| formula | space group | system | theory | remark | result |
|---|---|---|---|---|---|
| InGaZnO4 | P2/m | Si on Ga's site next to a vacancy of In, with its cations ordered, on the In site with 6 O neighbours at a mean 2.19 Å, net spin 1 μB at charge +1 and 2 μB at charge 0, in a metastable form at charge +1 and 0 | HISS | the same atoms are lower as another defect; may be a broken-symmetry spin state; one charge is never the lowest (negative U); from an extrapolated curve; such barriers missed their lab check, and real ones can be far lower | classical barrier to electron trapping by the defect in charge state +1, from configuration-coordinate curves 1.03 eV; Marcus activation energy for electron capture by the defect in charge state +1 1.50 eV; classical thermal barrier for hole capture from the 1D configuration-coordinate model, starting charge state 0 0.10 eV; activation barrier for capture of a hole at charge 0, Marcus model 0.12 eV |
| perovskite-type SrTiO3 in which bismuth replaces 4 of the strontium atoms and scandium replaces 4 of the titanium atoms in 8 formula units | - | monoclinic Cc, single special quasirandom structure at zero stress, pseudocubic axes a ≤ b ≤ c | PBEsol on r2SCAN+rVV10 geometries | not checked against measurements | site-averaged aa component of the Sr Born effective charge tensor 2.56 e; avg. Sr Born effective charge (BEC, bb component) 2.75 e; site-averaged BEC of Sr along c 2.75 e; site-averaged aa component of the Bi Born effective charge tensor 4.78 e; avg. Bi Born effective charge (BEC, bb component) 4.24 e; site-averaged BEC of Bi along c 4.24 e |
| Ti on Ga's site near the interface of amorphous Al2O3 on amorphous InGa3Zn2O8 | - | 0.4 Å into the amorphous InGa3Zn2O8 from interface 1, at a site bonded to 4 O, Fermi level at the VBM of amorphous InGa3Zn2O8, against hcp Ti and α-Ga | r2SCAN meta-GGA | one site in one model; not checked against measurements | E_f (q = +1) -5.36 eV |
| monoclinic ZrO2 | P21/c | Al on Zr's site next to Ga on Zr's site, charge -1, spin 1/2, about C1 symmetry, nucleus: Zr with 7 O at 2.05 to 2.28 Å, 3.44 Å from the atom with the most spin | DD-PBE0 on HSE06 geometries | this charge is never the stable one; the isotropic part lacks core polarization | b(⁹¹Zr) (axial hf coupling, A∥ = a + 2b) -0.27 MHz |